Relaxed structures from a DFT study of the ligand transfer F* + TiCl4 → Cl* + TiFCl3, which hands Cl to the added Al atom (originally bonded to 5 F; already with 2 Cl in place of as many F) on α-AlF3(01-12) with one added AlF3 unit

They can include metastable forms and reference structures, such as a clean host or a free molecule. Learned potentials proposed many of the starting structures, and made any amorphous part.

A slab (Al49Cl2F145), relaxed in r2SCAN+rVV10 with the first 56 atoms held:
196
Lattice="13.872 0 0 0.5614 13.8607 0 0 0 30" pbc="T T F"
F 6.68 0.451 6
F 13.616 0.451 6.001
F 3.353 3.916 6
F 10.285 3.914 6.001
F 6.958 7.379 6.001
F 13.898 7.383 6
F 3.633 10.847 6
F 10.57 10.849 6
F 1.965 0.369 7.363
F 8.901 0.369 7.363
F 3.991 1.794 7.396
F 10.927 1.794 7.397
F 5.574 3.834 7.363
F 12.509 3.834 7.362
F 0.663 5.26 7.395
F 7.6 5.259 7.396
F 2.246 7.3 7.363
F 9.181 7.299 7.362
F 4.272 8.725 7.396
F 11.207 8.725 7.395
F 5.854 10.765 7.363
F 12.791 10.765 7.363
F 0.944 12.19 7.396
F 7.88 12.19 7.396
Al 0.153 0.141 7.579
Al 7.089 0.141 7.579
Al 3.762 3.606 7.579
Al 10.697 3.606 7.58
Al 0.434 7.072 7.579
Al 7.37 7.071 7.579
Al 4.042 10.536 7.579
Al 10.978 10.537 7.579
Al 3.605 0.18 7.966
Al 10.541 0.18 7.967
Al 0.277 3.646 7.966
Al 7.214 3.645 7.967
Al 3.886 7.111 7.966
Al 10.822 7.111 7.965
Al 0.559 10.576 7.966
Al 7.494 10.576 7.966
F 6.93 1.913 8.076
F 13.866 1.913 8.076
F 2.002 3.298 8.083
F 8.938 3.297 8.086
F 3.603 5.378 8.076
F 10.539 5.378 8.075
F 5.611 6.763 8.085
F 12.546 6.763 8.082
F 7.211 8.843 8.075
F 14.147 8.843 8.077
F 2.283 10.227 8.084
F 9.219 10.228 8.083
F 3.883 12.308 8.076
F 10.819 12.308 8.077
F 5.891 13.693 8.084
F 12.827 13.693 8.084
F 11.037 3.35 9.423
F 0.808 6.827 9.412
F 7.744 6.805 9.427
F 4.416 10.257 9.421
F 11.35 10.271 9.426
F 8.038 13.734 9.422
F 4.096 3.346 9.452
F 1.08 13.77 9.462
F 3.293 0.616 9.606
F 10.248 0.606 9.62
F 13.897 4.038 9.612
F 6.957 4.065 9.624
F 3.563 7.535 9.611
F 10.502 7.534 9.613
F 7.18 10.992 9.618
F 14.121 10.965 9.624
F 4.565 12.391 10.842
F 5.474 0.591 10.854
F 12.408 0.603 10.942
F 7.654 2.007 10.905
F 4.27 5.47 10.868
F 11.205 5.487 10.894
F 5.727 7.522 10.867
F 12.659 7.568 10.889
F 0.942 8.929 10.939
F 7.871 8.942 10.901
F 2.404 10.97 10.895
F 9.338 10.996 10.889
F 11.497 12.409 10.881
F 0.694 2.014 11.043
F 9.082 4.091 10.983
Al 7.221 0.274 11.141
F 2.13 4.051 11.081
Al 0.537 7.204 11.135
Al 7.473 7.198 11.145
Al 4.156 10.659 11.139
Al 11.092 10.675 11.145
Al 0.286 0.253 11.224
Al 3.914 3.727 11.203
Al 10.819 3.738 11.156
Al 3.758 0.261 11.313
Al 4.013 7.194 11.34
Al 10.945 7.22 11.347
Al 10.686 0.281 11.358
Al 7.367 3.735 11.382
Al 0.381 3.758 11.351
Al 0.689 10.657 11.374
Al 7.625 10.672 11.358
F 12.516 3.361 11.492
F 13.967 5.525 11.494
F 3.516 2.011 11.64
F 10.405 2.042 11.628
F 5.643 3.351 11.554
F 7.084 5.499 11.626
F 2.255 6.863 11.595
F 9.191 6.885 11.611
F 3.768 8.963 11.612
F 10.683 8.981 11.613
F 5.871 10.348 11.62
F 12.803 10.336 11.623
F 7.378 12.437 11.618
F 14.314 12.399 11.611
F 2.586 13.771 11.599
F 9.491 13.797 11.61
F 6.891 0.733 12.887
F 3.858 4.206 12.926
F 10.718 4.197 12.941
F 14.101 7.513 12.924
F 7.15 7.65 12.886
F 3.849 11.141 12.883
F 10.788 11.143 12.886
F 0.037 0.559 12.975
F 4.762 13.762 13.011
F 7.717 3.481 13.121
F 0.386 3.797 13.122
F 4.41 6.943 13.05
F 11.324 6.959 13.065
F 1.064 10.359 13.1
F 8.001 10.403 13.085
F 11.613 13.85 13.069
F 2.185 0.632 14.347
F 4.344 2.055 14.287
F 2.345 7.494 14.339
F 9.06 0.634 14.391
F 11.268 2.15 14.37
F 9.288 7.588 14.386
F 4.52 9.058 14.393
F 11.452 9.083 14.414
F 5.986 11.024 14.443
F 8.143 12.535 14.43
Al 7.324 0.411 14.531
F 2.266 3.422 14.487
F 7.864 5.605 14.492
Al 7.548 7.336 14.54
Al 4.248 10.795 14.531
Al 11.183 10.823 14.539
F 12.931 11.014 14.469
F 1.265 12.458 14.458
Al 10.957 3.863 14.629
F 5.763 4.074 14.617
Al 0.622 7.308 14.597
Al 0.419 0.326 14.735
Al 4.017 3.808 14.676
Al 3.922 0.366 14.756
F 0.112 2.075 14.831
Al 10.831 0.4 14.891
Al 0.581 3.765 14.926
Al 4.114 7.296 14.875
Al 11.035 7.349 14.893
Al 0.831 10.761 14.95
Al 7.758 10.781 14.927
Al 7.515 3.845 14.998
F 0.884 5.566 14.97
F 12.575 0.008 15.075
F 5.677 0.076 15.124
F 9.322 3.51 15.105
F 12.663 4.092 15.15
F 3.768 5.526 15.068
F 10.729 5.551 15.09
F 5.917 7.011 15.107
F 12.833 7.032 15.099
F 7.428 8.984 15.147
F 2.645 10.462 15.136
F 9.553 10.481 15.107
F 4.139 12.477 15.147
F 11.033 12.461 15.148
F 7.203 2.029 15.187
F 0.531 8.952 15.169
F 3.594 0.949 16.412
F 3.717 3.357 16.404
F 3.76 7.74 16.441
F 10.519 0.896 16.451
F 10.74 7.744 16.481
F 0.542 11.124 16.544
F 7.466 11.208 16.506
F 1.172 3.421 16.613
F 7.368 4.232 16.605
Cl 0.921 0.48 16.993
Al 2.492 2.222 17.158
Cl 2.783 2.413 19.196

A slab (Al49Cl6F145Ti), relaxed in r2SCAN+rVV10 with the first 56 atoms held:
201
Lattice="13.872 0 0 0.5614 13.8607 0 0 0 30" pbc="T T F"
F 6.68 0.451 6
F 13.616 0.451 6.001
F 3.353 3.916 6
F 10.285 3.914 6.001
F 6.958 7.379 6.001
F 13.898 7.383 6
F 3.633 10.847 6
F 10.57 10.849 6
F 1.965 0.369 7.363
F 8.901 0.369 7.363
F 3.991 1.794 7.396
F 10.927 1.794 7.397
F 5.574 3.834 7.363
F 12.509 3.834 7.362
F 0.663 5.26 7.395
F 7.6 5.259 7.396
F 2.246 7.3 7.363
F 9.181 7.299 7.362
F 4.272 8.725 7.396
F 11.207 8.725 7.395
F 5.854 10.765 7.363
F 12.791 10.765 7.363
F 0.944 12.19 7.396
F 7.88 12.19 7.396
Al 0.153 0.141 7.579
Al 7.089 0.141 7.579
Al 3.762 3.606 7.579
Al 10.697 3.606 7.58
Al 0.434 7.072 7.579
Al 7.37 7.071 7.579
Al 4.042 10.536 7.579
Al 10.978 10.537 7.579
Al 3.605 0.18 7.966
Al 10.541 0.18 7.967
Al 0.277 3.646 7.966
Al 7.214 3.645 7.967
Al 3.886 7.111 7.966
Al 10.822 7.111 7.965
Al 0.559 10.576 7.966
Al 7.494 10.576 7.966
F 6.93 1.913 8.076
F 13.866 1.913 8.076
F 2.002 3.298 8.083
F 8.938 3.297 8.086
F 3.603 5.378 8.076
F 10.539 5.378 8.075
F 5.611 6.763 8.085
F 12.546 6.763 8.082
F 7.211 8.843 8.075
F 14.147 8.843 8.077
F 2.283 10.227 8.084
F 9.219 10.228 8.083
F 3.883 12.308 8.076
F 10.819 12.308 8.077
F 5.891 13.693 8.084
F 12.827 13.693 8.084
F 4.103 3.336 9.445
F 11.035 3.353 9.423
F 0.795 6.842 9.443
F 7.754 6.8 9.422
F 11.349 10.272 9.422
F 8.036 13.735 9.422
F 4.403 10.27 9.452
F 1.078 13.768 9.454
F 3.292 0.604 9.609
F 10.242 0.611 9.618
F 13.883 4.048 9.606
F 6.951 4.068 9.623
F 3.552 7.548 9.599
F 10.523 7.533 9.619
F 7.175 10.993 9.616
F 14.125 10.965 9.619
F 4.279 5.463 10.834
F 5.735 7.519 10.844
F 5.468 0.589 10.853
F 12.398 0.615 10.936
F 7.646 2.01 10.904
F 11.208 5.491 10.904
F 7.881 8.94 10.892
F 2.412 10.976 10.926
F 9.331 10.998 10.87
F 4.56 12.383 10.894
F 11.488 12.418 10.878
F 0.69 2.014 11.002
F 9.079 4.096 10.976
F 12.673 7.571 10.954
F 0.941 8.925 10.981
Al 7.215 0.273 11.14
F 2.132 4.048 11.053
Al 7.481 7.2 11.135
Al 11.083 10.681 11.137
Al 0.278 0.262 11.212
Al 3.91 3.725 11.189
Al 10.817 3.743 11.155
Al 0.548 7.195 11.203
Al 4.157 10.653 11.205
Al 3.752 0.258 11.317
Al 0.379 3.752 11.334
Al 4.018 7.188 11.295
Al 10.679 0.287 11.356
Al 7.365 3.738 11.377
Al 10.953 7.225 11.362
Al 0.682 10.67 11.351
Al 7.624 10.672 11.354
F 12.511 3.36 11.491
F 13.971 5.507 11.511
F 3.515 2.014 11.636
F 10.396 2.049 11.628
F 5.64 3.36 11.56
F 7.086 5.504 11.625
F 2.281 6.843 11.597
F 9.196 6.886 11.615
F 3.775 8.938 11.626
F 10.677 8.986 11.615
F 5.883 10.33 11.624
F 12.792 10.35 11.608
F 7.377 12.437 11.619
F 14.296 12.417 11.586
F 2.576 13.781 11.602
F 9.484 13.803 11.613
F 6.886 0.74 12.886
F 3.84 4.216 12.915
F 10.703 4.202 12.94
F 7.149 7.656 12.878
F 10.75 11.152 12.869
F 0.029 0.59 12.964
F 4.443 6.888 13
F 0.314 7.432 13.013
F 3.9 11.068 12.98
F 4.758 13.78 13.013
F 11.038 0.001 13.072
F 7.721 3.487 13.118
F 0.41 3.722 13.096
F 11.327 6.972 13.084
F 1.061 10.43 13.053
F 8.005 10.398 13.081
F 2.177 0.678 14.343
F 4.365 2.061 14.282
F 9.05 0.652 14.411
F 11.256 2.16 14.381
F 2.401 7.548 14.416
F 9.307 7.613 14.379
F 4.522 8.997 14.387
F 11.478 9.11 14.441
F 12.898 11.119 14.361
F 1.282 12.495 14.438
F 8.141 12.543 14.424
Al 7.313 0.416 14.53
F 2.277 3.391 14.489
F 7.886 5.615 14.486
Al 7.578 7.346 14.522
Al 11.169 10.845 14.518
F 6 11.023 14.455
Al 10.95 3.878 14.626
F 5.761 4.1 14.588
Al 0.413 0.348 14.72
Al 3.912 0.371 14.748
Al 4.019 3.799 14.656
Al 4.162 7.259 14.742
Al 4.262 10.758 14.713
Al 0.657 7.323 14.77
Al 0.775 10.806 14.85
Al 10.826 0.407 14.895
F 0.086 2.083 14.858
Al 0.582 3.765 14.895
F 0.908 5.527 14.873
Al 11.057 7.363 14.906
Al 7.754 10.788 14.92
Al 7.513 3.851 14.984
F 0.398 9.045 14.969
F 12.573 0.012 15.069
F 5.67 0.076 15.13
F 9.315 3.518 15.115
F 12.662 4.11 15.117
F 3.773 5.536 15.059
F 10.715 5.56 15.101
F 5.931 6.99 15.081
F 12.825 7.01 15.14
F 2.557 10.403 15.075
F 9.547 10.477 15.089
F 4.094 12.511 15.131
F 7.185 2.041 15.181
F 7.423 8.977 15.157
F 11.004 12.474 15.155
F 3.596 0.977 16.406
F 3.73 3.385 16.396
F 3.909 7.658 16.441
F 10.535 0.891 16.464
F 10.726 7.76 16.49
F 0.473 11.128 16.461
F 7.515 11.215 16.513
F 1.175 3.441 16.599
F 7.333 4.247 16.589
Cl 0.93 0.492 16.994
Al 2.488 2.245 17.135
Cl 4.59 10.329 17.11
Cl 1.188 7.425 17.206
Ti 3.051 8.719 17.884
Cl 1.862 10.151 18.972
Cl 2.785 2.464 19.177
Cl 4.02 7.641 19.467

A slab (Al49Cl6F145Ti), relaxed in r2SCAN+rVV10 with the first 56 atoms held:
201
Lattice="13.872 0 0 0.5614 13.8607 0 0 0 30" pbc="T T F"
F 6.68 0.451 6
F 13.616 0.451 6.001
F 3.353 3.916 6
F 10.285 3.914 6.001
F 6.958 7.379 6.001
F 13.898 7.383 6
F 3.633 10.847 6
F 10.57 10.849 6
F 1.965 0.369 7.363
F 8.901 0.369 7.363
F 3.991 1.794 7.396
F 10.927 1.794 7.397
F 5.574 3.834 7.363
F 12.509 3.834 7.362
F 0.663 5.26 7.395
F 7.6 5.259 7.396
F 2.246 7.3 7.363
F 9.181 7.299 7.362
F 4.272 8.725 7.396
F 11.207 8.725 7.395
F 5.854 10.765 7.363
F 12.791 10.765 7.363
F 0.944 12.19 7.396
F 7.88 12.19 7.396
Al 0.153 0.141 7.579
Al 7.089 0.141 7.579
Al 3.762 3.606 7.579
Al 10.697 3.606 7.58
Al 0.434 7.072 7.579
Al 7.37 7.071 7.579
Al 4.042 10.536 7.579
Al 10.978 10.537 7.579
Al 3.605 0.18 7.966
Al 10.541 0.18 7.967
Al 0.277 3.646 7.966
Al 7.214 3.645 7.967
Al 3.886 7.111 7.966
Al 10.822 7.111 7.965
Al 0.559 10.576 7.966
Al 7.494 10.576 7.966
F 6.93 1.913 8.076
F 13.866 1.913 8.076
F 2.002 3.298 8.083
F 8.938 3.297 8.086
F 3.603 5.378 8.076
F 10.539 5.378 8.075
F 5.611 6.763 8.085
F 12.546 6.763 8.082
F 7.211 8.843 8.075
F 14.147 8.843 8.077
F 2.283 10.227 8.084
F 9.219 10.228 8.083
F 3.883 12.308 8.076
F 10.819 12.308 8.077
F 5.891 13.693 8.084
F 12.827 13.693 8.084
F 4.099 3.349 9.447
F 11.037 3.351 9.423
F 0.808 6.829 9.412
F 7.747 6.79 9.416
F 11.363 10.265 9.418
F 4.401 10.274 9.451
F 8.023 13.748 9.455
F 1.077 13.77 9.458
F 3.303 0.614 9.605
F 10.247 0.605 9.621
F 6.953 4.048 9.628
F 13.88 4.048 9.607
F 3.559 7.536 9.611
F 10.501 7.537 9.612
F 7.162 11.014 9.6
F 14.14 10.969 9.627
F 7.879 8.931 10.842
F 9.346 10.992 10.845
F 5.481 0.593 10.905
F 12.401 0.608 10.935
F 4.269 5.476 10.861
F 11.199 5.489 10.896
F 5.728 7.521 10.856
F 12.658 7.572 10.889
F 0.946 8.933 10.937
F 4.566 12.389 10.883
F 11.508 12.409 10.876
F 0.683 2.022 11.026
F 7.644 1.998 10.964
F 9.075 4.087 10.975
F 2.416 10.984 10.958
F 2.121 4.062 11.053
Al 0.539 7.21 11.134
Al 7.471 7.194 11.125
Al 11.099 10.677 11.129
Al 0.278 0.259 11.217
Al 7.222 0.263 11.212
Al 3.904 3.736 11.195
Al 10.811 3.737 11.154
Al 4.167 10.66 11.206
Al 3.752 0.268 11.307
Al 0.375 3.765 11.339
Al 4.012 7.198 11.34
Al 10.944 7.222 11.343
Al 7.631 10.662 11.295
Al 10.684 0.28 11.361
Al 7.359 3.731 11.387
Al 0.695 10.664 11.38
F 12.509 3.37 11.497
F 13.962 5.532 11.495
F 3.501 2.024 11.623
F 10.404 2.042 11.63
F 5.63 3.367 11.565
F 7.083 5.502 11.618
F 2.254 6.862 11.6
F 9.189 6.891 11.608
F 3.768 8.954 11.624
F 10.683 8.985 11.611
F 5.898 10.321 11.611
F 12.804 10.337 11.618
F 7.389 12.406 11.631
F 14.304 12.406 11.612
F 2.574 13.784 11.589
F 9.504 13.778 11.617
F 3.82 4.226 12.914
F 10.701 4.2 12.941
F 14.098 7.525 12.923
F 7.151 7.662 12.865
F 10.778 11.148 12.87
F 13.886 0.58 12.963
F 6.952 0.651 12.989
F 8.065 10.326 13.002
F 3.933 11.079 12.977
F 4.736 13.799 12.992
F 7.719 3.501 13.119
F 0.395 3.795 13.109
F 4.415 6.949 13.054
F 11.321 6.961 13.066
F 1.056 10.358 13.101
F 11.606 13.853 13.078
F 2.15 0.702 14.309
F 4.345 2.094 14.266
F 11.254 2.154 14.391
F 2.345 7.53 14.353
F 9.286 7.601 14.381
F 4.564 9.05 14.432
F 11.475 9.087 14.405
F 12.945 11.037 14.433
F 6.062 11.063 14.408
F 1.277 12.48 14.445
F 8.153 12.465 14.4
F 9.071 0.623 14.457
F 2.256 3.426 14.498
F 7.881 5.603 14.466
Al 7.547 7.318 14.509
Al 11.212 10.827 14.511
Al 10.938 3.869 14.627
F 5.749 4.126 14.59
Al 0.622 7.329 14.595
Al 0.407 0.344 14.716
Al 3.881 0.411 14.703
Al 7.339 0.363 14.72
Al 4.008 3.837 14.661
Al 7.806 10.728 14.739
Al 4.302 10.793 14.712
F 13.952 2.093 14.835
Al 10.831 0.398 14.908
Al 0.566 3.781 14.907
F 0.882 5.581 14.947
Al 4.119 7.314 14.879
Al 11.038 7.352 14.887
Al 0.846 10.779 14.936
Al 7.495 3.846 14.977
F 5.603 0.036 15.087
F 12.575 0 15.067
F 7.146 2.066 15.145
F 9.309 3.512 15.115
F 12.65 4.118 15.124
F 3.748 5.549 15.055
F 10.712 5.56 15.096
F 5.933 7.003 15.112
F 12.83 7.034 15.104
F 7.427 8.988 15.102
F 2.622 10.448 15.124
F 9.565 10.451 15.063
F 4.073 12.548 15.074
F 0.506 8.967 15.175
F 11.033 12.441 15.163
F 3.563 1.007 16.366
F 3.711 3.402 16.399
F 10.586 0.87 16.49
F 3.772 7.713 16.462
F 10.727 7.768 16.471
F 7.594 11.075 16.45
F 0.519 11.159 16.524
F 1.145 3.456 16.604
F 7.35 4.256 16.584
Cl 0.92 0.506 16.984
Al 2.47 2.268 17.127
Cl 4.889 10.682 17.126
Cl 8.156 13.744 17.143
Ti 6.655 12.07 17.866
Cl 5.32 13.463 18.845
Cl 2.74 2.489 19.174
Cl 7.589 11.068 19.514

A slab (Al49Cl6F145Ti), relaxed in r2SCAN+rVV10 with the first 56 atoms held:
201
Lattice="13.872 0 0 0.5614 13.8607 0 0 0 30" pbc="T T F"
F 6.68 0.451 6
F 13.616 0.451 6.001
F 3.353 3.916 6
F 10.285 3.914 6.001
F 6.958 7.379 6.001
F 13.898 7.383 6
F 3.633 10.847 6
F 10.57 10.849 6
F 1.965 0.369 7.363
F 8.901 0.369 7.363
F 3.991 1.794 7.396
F 10.927 1.794 7.397
F 5.574 3.834 7.363
F 12.509 3.834 7.362
F 0.663 5.26 7.395
F 7.6 5.259 7.396
F 2.246 7.3 7.363
F 9.181 7.299 7.362
F 4.272 8.725 7.396
F 11.207 8.725 7.395
F 5.854 10.765 7.363
F 12.791 10.765 7.363
F 0.944 12.19 7.396
F 7.88 12.19 7.396
Al 0.153 0.141 7.579
Al 7.089 0.141 7.579
Al 3.762 3.606 7.579
Al 10.697 3.606 7.58
Al 0.434 7.072 7.579
Al 7.37 7.071 7.579
Al 4.042 10.536 7.579
Al 10.978 10.537 7.579
Al 3.605 0.18 7.966
Al 10.541 0.18 7.967
Al 0.277 3.646 7.966
Al 7.214 3.645 7.967
Al 3.886 7.111 7.966
Al 10.822 7.111 7.965
Al 0.559 10.576 7.966
Al 7.494 10.576 7.966
F 6.93 1.913 8.076
F 13.866 1.913 8.076
F 2.002 3.298 8.083
F 8.938 3.297 8.086
F 3.603 5.378 8.076
F 10.539 5.378 8.075
F 5.611 6.763 8.085
F 12.546 6.763 8.082
F 7.211 8.843 8.075
F 14.147 8.843 8.077
F 2.283 10.227 8.084
F 9.219 10.228 8.083
F 3.883 12.308 8.076
F 10.819 12.308 8.077
F 5.891 13.693 8.084
F 12.827 13.693 8.084
F 11.067 3.355 9.449
F 7.747 6.808 9.417
F 4.417 10.263 9.421
F 11.357 10.276 9.419
F 1.094 13.721 9.415
F 8.031 13.732 9.421
F 4.131 3.349 9.452
F 0.795 6.821 9.458
F 3.276 0.616 9.603
F 10.232 0.603 9.617
F 6.919 4.071 9.617
F 13.844 4.087 9.603
F 3.571 7.518 9.62
F 10.516 7.536 9.61
F 7.171 11.005 9.612
F 14.118 10.986 9.62
F 0.68 2.004 10.838
F 4.547 12.404 10.848
F 5.456 0.589 10.87
F 12.399 0.6 10.886
F 7.618 2.012 10.877
F 2.146 4.057 10.908
F 9.083 4.077 10.918
F 4.284 5.47 10.935
F 11.212 5.482 10.921
F 5.728 7.53 10.858
F 12.679 7.536 10.92
F 0.939 8.941 10.941
F 7.874 8.956 10.875
F 2.404 10.991 10.882
F 9.337 11.007 10.865
F 11.497 12.419 10.876
Al 0.274 0.274 11.124
Al 7.216 0.28 11.135
Al 7.477 7.211 11.131
Al 4.154 10.665 11.135
Al 11.089 10.683 11.132
Al 3.896 3.734 11.206
Al 10.828 3.742 11.203
Al 0.552 7.199 11.216
Al 3.74 0.27 11.305
Al 0.423 3.738 11.307
Al 10.952 7.221 11.334
Al 7.627 10.681 11.345
Al 10.681 0.283 11.356
Al 7.366 3.749 11.351
Al 4.021 7.205 11.36
Al 0.688 10.672 11.357
F 3.499 2.014 11.625
F 10.427 2.032 11.623
F 5.621 3.395 11.608
F 12.559 3.393 11.594
F 7.096 5.514 11.61
F 14.039 5.483 11.631
F 2.278 6.874 11.623
F 9.193 6.902 11.595
F 3.771 8.976 11.614
F 10.692 8.991 11.592
F 5.871 10.361 11.614
F 12.803 10.366 11.62
F 7.377 12.443 11.611
F 14.316 12.443 11.611
F 2.552 13.808 11.602
F 9.489 13.808 11.618
F 6.899 0.734 12.873
F 13.878 0.755 12.872
F 7.14 7.694 12.855
F 3.854 11.153 12.88
F 10.767 11.167 12.862
F 0.827 3.398 13.011
F 3.622 4.132 12.964
F 10.595 4.134 12.964
F 11.337 6.986 13.032
F 14.169 7.601 12.981
F 4.666 13.78 13.027
F 11.08 0.014 13.079
F 7.783 3.479 13.053
F 4.416 6.965 13.076
F 1.086 10.422 13.073
F 8.011 10.421 13.071
F 4.257 2.052 14.307
F 5.773 4.119 14.313
F 9.299 7.666 14.303
F 9.065 0.67 14.428
F 12.721 4.14 14.407
F 0.941 5.555 14.395
F 7.905 5.649 14.396
F 4.552 9.084 14.421
F 11.493 9.118 14.357
F 5.997 11.065 14.422
F 12.934 11.085 14.41
F 1.241 12.545 14.365
F 8.169 12.559 14.419
Al 0.361 0.398 14.518
Al 7.332 0.436 14.524
F 11.243 2.135 14.456
Al 7.575 7.374 14.497
F 2.403 7.584 14.46
Al 4.261 10.805 14.524
Al 11.192 10.842 14.505
F 2.131 0.62 14.569
Al 4.064 3.838 14.691
Al 10.959 3.886 14.71
Al 0.667 7.312 14.722
Al 3.919 0.356 14.776
Al 0.595 3.825 14.751
Al 11.042 7.384 14.815
Al 10.823 0.416 14.924
Al 7.5 3.897 14.873
Al 4.157 7.32 14.918
Al 0.822 10.8 14.895
Al 7.772 10.807 14.911
F 10.699 5.617 15.004
F 5.676 0.071 15.057
F 12.63 0.071 15.115
F 0.235 2.06 15.107
F 7.146 2.083 15.079
F 2.329 3.497 15.051
F 9.266 3.546 15.092
F 3.838 5.544 15.113
F 5.966 7.022 15.087
F 12.812 6.994 15.054
F 0.473 9.04 15.11
F 7.438 9.016 15.131
F 2.636 10.509 15.104
F 9.57 10.499 15.093
F 11.052 12.478 15.124
F 4.141 12.478 15.168
F 4.468 3.368 16.418
F 10.714 7.823 16.393
F 10.536 0.777 16.522
F 3.754 0.861 16.496
F 0.351 4.18 16.458
F 7.177 4.315 16.454
F 3.935 7.756 16.511
F 7.475 11.24 16.49
F 0.562 11.286 16.467
Cl 11.496 3.819 17.114
Cl 0.938 6.86 17.116
Al 4.504 2.061 17.586
Ti 13.248 5.23 17.843
Cl 6.406 1.337 18.015
Cl 11.948 6.662 18.789
Cl 3.135 2.464 19.089
Cl 0.235 4.245 19.538

A slab (Al49Cl3F144), relaxed in r2SCAN+rVV10 with the first 56 atoms held:
196
Lattice="13.872 0 0 0.5614 13.8607 0 0 0 30" pbc="T T F"
F 6.68 0.451 6
F 13.616 0.451 6.001
F 3.353 3.916 6
F 10.285 3.914 6.001
F 6.958 7.379 6.001
F 13.898 7.383 6
F 3.633 10.847 6
F 10.57 10.849 6
F 1.965 0.369 7.363
F 8.901 0.369 7.363
F 3.991 1.794 7.396
F 10.927 1.794 7.397
F 5.574 3.834 7.363
F 12.509 3.834 7.362
F 0.663 5.26 7.395
F 7.6 5.259 7.396
F 2.246 7.3 7.363
F 9.181 7.299 7.362
F 4.272 8.725 7.396
F 11.207 8.725 7.395
F 5.854 10.765 7.363
F 12.791 10.765 7.363
F 0.944 12.19 7.396
F 7.88 12.19 7.396
Al 0.153 0.141 7.579
Al 7.089 0.141 7.579
Al 3.762 3.606 7.579
Al 10.697 3.606 7.58
Al 0.434 7.072 7.579
Al 7.37 7.071 7.579
Al 4.042 10.536 7.579
Al 10.978 10.537 7.579
Al 3.605 0.18 7.966
Al 10.541 0.18 7.967
Al 0.277 3.646 7.966
Al 7.214 3.645 7.967
Al 3.886 7.111 7.966
Al 10.822 7.111 7.965
Al 0.559 10.576 7.966
Al 7.494 10.576 7.966
F 6.93 1.913 8.076
F 13.866 1.913 8.076
F 2.002 3.298 8.083
F 8.938 3.297 8.086
F 3.603 5.378 8.076
F 10.539 5.378 8.075
F 5.611 6.763 8.085
F 12.546 6.763 8.082
F 7.211 8.843 8.075
F 14.147 8.843 8.077
F 2.283 10.227 8.084
F 9.219 10.228 8.083
F 3.883 12.308 8.076
F 10.819 12.308 8.077
F 5.891 13.693 8.084
F 12.827 13.693 8.084
F 11.08 3.348 9.427
F 0.808 6.801 9.421
F 7.75 6.808 9.424
F 4.416 10.257 9.421
F 11.35 10.273 9.424
F 8.035 13.735 9.415
F 4.134 3.354 9.451
F 1.059 13.759 9.48
F 3.285 0.615 9.603
F 10.26 0.616 9.62
F 6.911 4.075 9.616
F 13.812 4.085 9.59
F 3.569 7.515 9.619
F 10.511 7.534 9.615
F 7.174 11 9.613
F 14.12 10.983 9.621
F 5.462 0.601 10.847
F 4.565 12.396 10.84
F 0.673 2.012 10.919
F 7.615 2.022 10.869
F 2.136 4.06 10.881
F 9.08 4.087 10.892
F 4.272 5.469 10.943
F 11.218 5.49 10.89
F 5.733 7.524 10.868
F 12.672 7.531 10.893
F 0.935 8.928 10.907
F 7.878 8.951 10.882
F 2.404 10.98 10.881
F 9.337 10.999 10.873
F 11.492 12.419 10.882
F 12.406 0.613 10.987
Al 7.21 0.284 11.13
Al 10.822 3.749 11.145
Al 0.551 7.199 11.138
Al 7.483 7.211 11.14
Al 4.154 10.669 11.138
Al 11.091 10.683 11.142
Al 3.89 3.728 11.205
Al 0.283 0.267 11.271
Al 3.75 0.263 11.31
Al 0.414 3.741 11.262
Al 7.361 3.749 11.35
Al 7.624 10.683 11.35
Al 10.679 0.288 11.362
Al 4.022 7.208 11.355
Al 10.953 7.221 11.354
Al 0.689 10.668 11.364
F 3.498 2.016 11.617
F 10.42 2.062 11.619
F 5.616 3.406 11.621
F 12.547 3.424 11.604
F 7.101 5.512 11.615
F 14.033 5.493 11.581
F 2.265 6.877 11.612
F 9.201 6.892 11.614
F 3.768 8.971 11.61
F 10.698 8.98 11.612
F 12.802 10.343 11.608
F 5.871 10.352 11.612
F 7.375 12.447 11.607
F 14.312 12.414 11.647
F 2.583 13.78 11.605
F 9.482 13.822 11.592
F 6.903 0.752 12.867
F 10.599 4.233 12.901
F 14.106 7.546 12.908
F 7.167 7.687 12.872
F 3.848 11.145 12.881
F 10.762 11.14 12.875
F 0.099 0.697 13.022
F 0.804 3.546 12.989
F 3.575 4.132 12.966
F 4.753 13.786 13.007
F 11 0.009 13.074
F 7.809 3.475 13.051
F 4.418 6.968 13.069
F 11.336 6.962 13.08
F 1.088 10.329 13.065
F 8.001 10.419 13.072
F 4.271 2.091 14.281
F 5.777 4.137 14.28
F 12.921 11.037 14.338
F 1.23 12.463 14.336
F 2.197 0.678 14.372
F 9.048 0.669 14.437
F 11.226 2.188 14.38
F 7.896 5.639 14.378
F 2.359 7.488 14.39
F 9.317 7.606 14.416
F 4.506 9.079 14.422
F 11.465 9.093 14.443
F 5.979 11.036 14.432
F 8.146 12.56 14.408
Al 7.318 0.44 14.522
Al 7.574 7.366 14.522
Al 4.234 10.822 14.538
Al 11.189 10.841 14.528
Al 10.903 3.89 14.567
Al 0.63 7.347 14.573
Al 0.6 3.78 14.683
Al 4.073 3.84 14.685
F 12.708 4.146 14.738
Al 3.902 0.381 14.76
F 0.871 5.55 14.804
Al 0.458 0.314 14.875
Al 10.829 0.411 14.908
Al 7.48 3.895 14.875
Al 4.149 7.32 14.9
Al 11.061 7.363 14.917
Al 0.808 10.805 14.897
Al 7.757 10.812 14.914
F 12.565 0.083 14.999
F 5.674 0.098 15.069
F 7.152 2.094 15.1
F 0.201 2.168 15.11
F 2.284 3.553 15.122
F 9.281 3.568 15.115
F 3.836 5.547 15.078
F 10.768 5.548 15.123
F 5.954 7.031 15.103
F 12.863 7.034 15.116
F 0.526 8.979 15.12
F 7.442 9.01 15.131
F 2.624 10.505 15.137
F 9.554 10.501 15.091
F 4.141 12.497 15.144
F 11.046 12.471 15.153
F 4.468 3.421 16.389
F 7.173 4.351 16.443
F 3.773 0.926 16.457
F 10.543 0.898 16.472
F 3.818 7.727 16.478
F 10.78 7.731 16.511
F 14.26 11.086 16.473
F 7.462 11.24 16.491
Cl 0.922 0.065 16.949
Al 4.293 2.161 17.618
Cl 6.149 1.528 18.294
Cl 2.729 2.776 18.83
